{"formula": "RhFe4Cr", "sg": "F-43m, cubic", "case": "neutral Cr-on-Fe antisite defect, 24-atom cell, from the pure elements", "xc": "BLYP", "remark": "doubtful: it includes the strain energy of another functional's geometry", "energy of formation [eV]": 0.30}
{"formula": "In4N2PAs", "sg": "P-42m, tetragonal", "case": "neutral P vacancy, 32-atom cell, from the pure elements", "xc": "hybrid DFT (HSE06)", "remark": "doubtful: it includes the strain energy of another functional's geometry", "energy of formation [eV]": 0.92}
{"formula": "PtHf3Se8", "sg": "P-3m1, trigonal", "case": "neutral Se vacancy (site 4 of 4), 36-atom cell, from the pure elements", "xc": "r2SCAN+D3(BJ)", "energy of formation [eV]": 4.15}
{"formula": "ZrBa6S8", "sg": "Fm-3m, cubic", "case": "neutral S vacancy (5-fold site), 30-atom cell, from the pure elements", "xc": "r2SCAN+D3(BJ)-ATM", "energy of formation [eV]": 5.02}
{"formula": "Nb10Ge7", "sg": "P-31m, trigonal", "case": "neutral Ge vacancy (6-fold site), 34-atom cell, Ge-rich", "xc": "DFT-PBEsol", "energy of formation [eV]": 1.57}
{"formula": "Rb4IrO4", "sg": "C2/m", "case": "neutral O interstitial, 36-atom cell, from the pure elements", "xc": "r2SCAN+rVV10", "energy of formation [eV]": -0.44}
{"formula": "Hg2AsCl2", "sg": "C2/m, monoclinic", "case": "neutral Cl vacancy (site 2 of 3), 40-atom cell, from the pure elements", "xc": "PBEsol+D3(BJ)", "remark": "doubtful: it includes the strain energy of another functional's geometry", "energy of formation [eV]": 2.29}
{"formula": "AlAgSiTe4", "sg": "I-4, tetragonal", "case": "neutral Al vacancy, 35-atom cell, from the pure elements", "xc": "DFT (r2SCAN)", "energy of formation [eV]": 2.97}
{"formula": "Ti2SbS", "sg": "R3m, rhombohedral", "case": "neutral O at an interstitial site, 52-atom cell, from the pure elements", "xc": "SevenNet-0 (machine-learned potential)", "energy of formation [eV]": -2.36}
{"formula": "NiPtTi6Si8", "sg": "Pm, monoclinic", "case": "neutral Ti vacancy (site 6 of 6), 32-atom cell, from the pure elements", "xc": "OFR2", "remark": "doubtful: it includes the strain energy of another functional's geometry", "energy of formation [eV]": 1.89}
{"formula": "Sn3AgHf5", "sg": "P63/mcm, hexagonal", "case": "neutral Sn vacancy, 36-atom cell, from the pure elements", "xc": "r2SCAN-L", "remark": "doubtful: it includes the strain energy of another functional's geometry", "energy of formation [eV]": 1.73}
{"formula": "Cd4OF6", "sg": "P42/nmc, tetragonal", "case": "neutral interstitial Cd, 44-atom cell, from the pure elements", "xc": "hybrid DFT (HSE06)", "remark": "doubtful: it includes the strain energy of another functional's geometry", "energy of formation [eV]": 2.92}
{"formula": "Zn4Cd2SeTe5", "sg": "P3m1, trigonal", "case": "neutral Te vacancy (site 2 of 5), 36-atom cell, from the pure elements", "xc": "DFT-PBEsol", "energy of formation [eV]": 3.03}
{"formula": "In5P4Sb", "sg": "Cm, monoclinic", "case": "neutral Sb-on-In antisite defect (site 4 of 5), 30-atom cell, from the pure elements", "xc": "MACE-MPA-0 (machine-learned potential)", "energy of formation [eV]": 1.18}
{"formula": "VBr2I", "sg": "Cmcm", "case": "neutral V vacancy, 32-atom cell, from the pure elements", "xc": "DFT (LDA)", "remark": "doubtful: it includes the strain energy of another functional's geometry", "energy of formation [eV]": 2.49}
{"formula": "Ba2Au3", "sg": "R-3m", "case": "neutral O interstitial, 35-atom cell, Au-rich", "xc": "DFT-PBEsol", "energy of formation [eV]": -3.18}
{"formula": "MgCdZn4O6", "sg": "P3", "case": "neutral Mg-on-Zn antisite (site 1 of 2), 36-atom cell, from the pure elements", "xc": "TM", "remark": "doubtful: it includes the strain energy of another functional's geometry", "energy of formation [eV]": -2.58}
{"formula": "La2Co4Ge3As", "sg": "P4mm", "case": "neutral Ge-on-Co antisite (next to 2 As and 2 Ge), 30-atom cell, from the pure elements", "xc": "DFT (r2SCAN)", "energy of formation [eV]": 1.45}
{"formula": "Cr5TlSe8", "sg": "C2/m, monoclinic", "case": "neutral Se-on-Cr antisite defect (site 1 of 3), 28-atom cell, from the pure elements", "xc": "DFT-PBEsol", "remark": "doubtful: it relaxed to a cell whose proportions differ from the given one's by over 8%", "energy of formation [eV]": 2.28}
{"formula": "HfGe4SiN8", "sg": "R3m, rhombohedral", "case": "neutral N vacancy (next to 1 Si), 28-atom cell, from the pure elements", "xc": "optB88-vdW", "remark": "doubtful: it includes the strain energy of another functional's geometry", "energy of formation [eV]": 2.37}
{"formula": "BaCuBi", "sg": "P63/mmc", "case": "neutral Cu vacancy, 24-atom cell, from the pure elements", "xc": "MS-B86bl", "remark": "doubtful: it includes the strain energy of another functional's geometry", "energy of formation [eV]": 0.05}
{"formula": "VMnCsCl6", "sg": "P312, trigonal", "case": "neutral interstitial Cs, 27-atom cell, from the pure elements", "xc": "DFT-PBEsol", "energy of formation [eV]": -2.00}
{"formula": "Sn4S4Se3Te", "sg": "Pm, monoclinic", "case": "neutral S vacancy (site 4 of 4), 24-atom cell, from the pure elements", "xc": "rev-vdW-DF2", "remark": "doubtful: it includes the strain energy of another functional's geometry", "energy of formation [eV]": 1.37}
{"formula": "Ti2Mg2CaO7", "sg": "Imm2, orthorhombic", "case": "neutral O vacancy (site 4 of 4), 24-atom cell, from the pure elements", "xc": "r2SCAN+rVV10", "energy of formation [eV]": 6.04}
{"formula": "Sr2Zn4Ga3Ge", "sg": "C222", "case": "neutral Ga vacancy (4-fold site), 30-atom cell, from the pure elements", "xc": "mBEEF", "remark": "doubtful: it includes the strain energy of another functional's geometry", "energy of formation [eV]": 0.71}
{"formula": "ScZrTiAl", "sg": "P4/nmm", "case": "neutral Zr-on-Al antisite, 32-atom cell, from the pure elements", "xc": "r2SCAN+SOC", "energy of formation [eV]": 1.73}
{"formula": "TaNb2Mo3", "sg": "Pmma", "case": "neutral Ta-on-Mo antisite (site 2 of 3), 24-atom cell, from the pure elements", "xc": "PET-MAD-S 1.6 (machine-learned potential)", "energy of formation [eV]": -0.10}
{"formula": "AgYCa2", "sg": "P4mm, tetragonal", "case": "neutral Y vacancy, 32-atom cell, from the pure elements", "xc": "SevenNet-0 (machine-learned potential)", "energy of formation [eV]": 0.67}
{"formula": "Pb7STe6", "sg": "P-1, triclinic", "case": "neutral Pb vacancy (site 2 of 4), 28-atom cell, from the pure elements", "xc": "rev-vdW-DF2", "remark": "doubtful: it includes the strain energy of another functional's geometry", "energy of formation [eV]": 2.10}
{"formula": "Ga3In3STe5", "case": "neutral Te-on-S antisite defect in a sheet, 60-atom cell, from the pure elements", "xc": "DFT (r2SCAN)", "energy of formation [eV]": 0.35}
{"formula": "Bi3Mg4K", "sg": "P4/mmm, tetragonal", "case": "neutral Bi vacancy (4-fold site), 32-atom cell, from the pure elements", "xc": "AM05", "remark": "doubtful: it includes the strain energy of another functional's geometry", "energy of formation [eV]": 2.02}
{"formula": "RbK3Au2P2", "sg": "Pm", "case": "neutral Au interstitial, 32-atom cell, from the pure elements", "xc": "r2SCAN+D3(BJ)", "remark": "doubtful", "energy of formation [eV]": 1.68}